Computed values

Q: What does HSE06 on r2SCAN geometries give for an O atom (neighbours Zn at 2.03 Å (which has 4 O), In at 2.07 Å (5 O), In at 2.12 Å (5 O), In at 2.42 Å (4 O); 4.47 Å from the defect) at an O vacancy holding one H (charge 0; as H on metal; the missing O was bonded to 1 In, 1 Ga and 1 Zn; nearest metals Ga at 1.7 Å, Zn at 2.2 Å, In at 2.6 Å, Zn at 3.1 Å and Zn at 3.5 Å) in low-density amorphous structure of InGaZnO$_{4}$ at 5.53 grams per cubic centimetre (remark: a learned potential made the glass; this form is never the stable one in HSE06)?
A: The spin-up minus spin-down s-electron count in the atomic PAW sphere is 0.011 electrons and the α minus β p-electron population in the atom's PAW sphere is 0.054 electrons.

Q: What does r²SCAN give for an O atom (neighbours Ga at 1.82 Å (which has 3 O), Zn at 1.93 Å (5 O), Ga at 2.00 Å (5 O); 3.63 Å from the defect) at an O vacancy holding one H (charge 0; as H on metal; the missing O was bonded to 3 Ga; nearest metals Ga at 1.8 Å, Ga at 1.9 Å, Ga at 2.5 Å, Ga at 3.0 Å and Zn at 3.0 Å) in gallium zinc oxide (amorphous, 5 Ga per 1 Zn) (remark: a learned potential made the glass; this form is never the stable one in HSE06)?
A: The spin-up minus spin-down s-electron count in the atomic PAW sphere is 0.004 electrons and the α minus β p-electron population in the atom's PAW sphere is 0.054 electrons.

Task: estimate the HSE06 on r2SCAN geometries result for a Zn atom (neighbours O at 1.88, 1.98 and 2.27 Å; nearest metal Zn at 2.66 Å; 2.97 Å from the defect) with the most spin in its sphere at an O vacancy holding one H (charge 0; as H on metal; the missing O was bonded to 1 Ga and 3 Zn; nearest metals Zn at 1.9 Å, Zn at 2.1 Å, Ga at 2.1 Å, Zn at 3.0 Å and Ga at 3.3 Å) in gallium zinc oxide (amorphous, 1 Ga per 1 Zn) (remark: a learned potential made the glass; the structure isn't a minimum in HSE06; it may ionize in a larger cell; this form is never the stable one in HSE06).
Answer: spin-up minus spin-down s-electron count in the atomic PAW sphere 0.135 electrons, α minus β p-electron population in the atom's PAW sphere 0.057 electrons and d contribution to the atomic spin moment inside the PAW sphere -0.008 electrons

Q: What does r²SCAN give for an O atom (neighbours In at 2.12 Å (which has 4 O), In at 2.26 Å (4 O), In at 2.30 Å (6 O), In at 2.43 Å (6 O); 2.53 Å from the defect) at an O vacancy holding one H (charge 0; as H on metal; the missing O was bonded to 2 In and 2 Zn; nearest metals Zn at 1.9 Å, In at 2.0 Å, In at 2.0 Å, Zn at 2.3 Å and Zn at 3.1 Å) in amorphous phase of In-Ga-Zn-O with 5:1:6 cation stoichiometry (remark: a learned potential made the glass; it may ionize in a larger cell; this form is never the stable one in HSE06)?
A: The spin-up minus spin-down s-electron count in the atomic PAW sphere is 0.004 electrons and the α minus β p-electron population in the atom's PAW sphere is 0.053 electrons.